Computed values

Calculations on orthorhombic zirconium ruthenium phosphide with DFT-r2SCAN yield a density of 8.10 g/cm³, an energy above competing phases of -140 meV/atom, a cohesive energy of 6.34 eV/atom and a states at Fermi level of 0.60 per eV per atom.
Calculations on tetragonal ScNiBiO in #129 with DFT-r2SCAN yield a density of 7.94 g/cm³, an energy above competing phases of 206 meV/atom, a cohesive energy of 5.03 eV/atom and a states at Fermi level of 0.56 per eV per atom.
With DFT-r2SCAN, we obtain for orthorhombic Ti5Sb3 in #62 a density of 6.57 g/cm³, an energy above competing phases of -3 meV/atom, a cohesive energy of 4.44 eV/atom and a states at Fermi level of 0.67 per eV per atom.
With r²SCAN+D4, we obtain for trigonal SbTe2 in #164 a density of 6.49 g/cm³, an energy above competing phases of 68 meV/atom and a states at Fermi level of 0.68 per eV per atom.
Calculations on monoclinic Sr3B2S6 in #15 with DFT-r2SCAN yield a density of 3.07 g/cm³, an energy above competing phases of -19 meV/atom and a cohesive energy of 4.83 eV/atom.
Calculations on Cd2Zn2TeSe3 in C2 with r²SCAN+rVV10 yield a density of 5.62 g/cm³, an energy above competing phases of 25 meV/atom and a cohesive energy of 2.78 eV/atom.
With r²SCAN+rVV10, we obtain for tetragonal KIn2Bi3 in #113 a density of 7.48 g/cm³, an energy above competing phases of 9 meV/atom, a cohesive energy of 2.52 eV/atom and a states at Fermi level of 0.07 per eV per atom.
Calculations on orthorhombic Ca2Pt8P in #38 with DFT-r2SCAN yield a density of 14.03 g/cm³, an energy above competing phases of -28 meV/atom, a cohesive energy of 5.59 eV/atom and a states at Fermi level of 0.39 per eV per atom.